Calculated properties

Task: estimate the rev-vdW-DF2//r2SCAN+rVV10 result for H2O adsorbed on a full inhibitor layer of trimethylamine (bound by NMe3 → C3H8N* + ½ H2; 3.2 per nm²) on clean (0001) surface of ruthenium (supercell area of 1.57 nm²) (remark: r2SCAN+rVV10 missed its lab check on layers' densities and losses; includes a rearrangement of the surface).
Answer: molecular adsorption energy, E(surface + molecule) − E(surface) − E(molecule) -0.50 eV

Task: estimate the rev-vdW-DF2//r2SCAN+rVV10 result for the reaction GaCl3 → GaCl2* + Cl* at a full inhibitor layer of aniline (bound by aniline + OH* → C6H6N* + H2O; 4.2 per nm²), less one molecule per cell, on a-HfO₂ (6.7 OH/nm²) (supercell area of 1.19 nm²) (remark: not checked against measurements; one patch of a glass that a learned potential made).
Answer: apparent barrier (transition state vs. separated reactants) -0.43 eV, ΔE‡ (from the adsorbed state) 0.57 eV and TS energy on the inhibited surface relative to that on the uninhibited surface, each at its best site 0.93 eV

Q: What does optB88-vdW//r2SCAN+rVV10 give for the reaction AlEt3 → C6H14Al* + H* (by C-H scission; AlEt3 = triethylaluminium) at a full inhibitor layer of aniline (bound by aniline → C6H6N* + ½ H2; 2.7 per nm²) on clean (110) surface of tungsten (supercell area of 1.48 nm²) (remark: not checked against measurements; an unconfirmed saddle; the inhibitors move aside, over an unknown barrier)?
A: The apparent barrier (transition state vs. separated reactants) is 0.36 eV, the ΔE‡ (from the adsorbed state) is 1.73 eV and the TS energy on the inhibited surface relative to that on the uninhibited surface, each at its best site is 2.10 eV.

Q: What does optB88-vdW//r2SCAN+rVV10 give for dicobalt hexacarbonyl tert-butylacetylene adsorbed on clean (111) surface of copper (supercell area of 1.48 nm²) (remark: not checked against measurements; a lower, reacted state exists; the adsorbed molecule has a nearly broken bond)?
A: The molecular adsorption energy, E(surface + molecule) − E(surface) − E(molecule) is -0.78 eV.

Q: What does HSE06-D3(BJ)//r2SCAN+rVV10 give for the reaction [C6H5O]* + HfCl4 → Cl* + [C6H5O]HfCl3 at a full inhibitor layer of phenol (bound by phenol + OH* → C6H5O* + H2O; 4.1 per nm²), less one molecule per cell, on a-SiO₂ (4.1 OH/nm²) (supercell area of 1.45 nm²) (remark: not checked against measurements; an unconfirmed saddle; one patch of a glass that a learned potential made; the slab has a lower form)?
A: The apparent barrier (transition state vs. separated reactants) is 0.73 eV and the ΔE‡ (from the adsorbed state) is 1.45 eV.

Task: estimate the r2SCAN+rVV10 result for an inhibitor layer of tris(dimethylamino)(methyl)silane (bound by SiMe(NMe2)3 → SiC7H20N3* + ½ H2) on clean TiN(100) (lateral cell area 1.78 nm², 0.6 molecules per square nanometre) (remark: its electronic state is in doubt; this layer may not form).
Answer: van der Waals footprint of the molecules as a fraction of the surface area 0.33, largest opening diameter 9.6 Å and mean vertical distance from the surface to the molecules' topmost atoms 5.5 Å

Q: What does rev-vdW-DF2//r2SCAN+rVV10 give for bis(2,4-dimethylpentadienyl)ruthenium adsorbed on clean (0001) surface of cobalt (supercell area of 1.47 nm²) (remark: this method missed its lab check on desorption; a lower, reacted state exists)?
A: The molecular adsorption energy, E(surface + molecule) − E(surface) − E(molecule) is -0.99 eV.